DFT results

We ran rev-vdW-DF2 on the reaction Zr(C2H5)CpCl2* → ZrCpCl2* + C2H5* on Al-terminated D023-ZrAl3(110) and found that its TS Zr···C distance (bond cleavage) is 3.30 angstrom, its abs(ν_imag) at the TS, rigid slab is 47 1/cm, its net QTAIM charge on the adsorbate in the transition state is -1.15 e and its zero-point energy correction to the forward activation energy is -0.01 eV.